First-principles data

MgLa2ZrO6 (space group R-3, No. 148) (+1% equibiaxial strain in (0001)) was studied in MACE-MPA-0 (machine-learned potential), where its strain energy equals 2.712 meV per atom and its avg. in-plane stress (+ = tension) equals 3.183 GPa.
Within HSE06, HfZrSi4C6 (space group Cm) (+2% biaxial strain in the (001) plane) is found to have a lattice parameter a of 5.677 angstrom, a lattice parameter b of 10.08 angstrom, a lattice parameter c of 5.454 angstrom, a ρ of 5.137 g cm⁻³, a mean distance to the closest neighbouring atom of 1.939 angstrom and a shortest Hf–neighbor distance in the first coordination shell of 2.117 angstrom.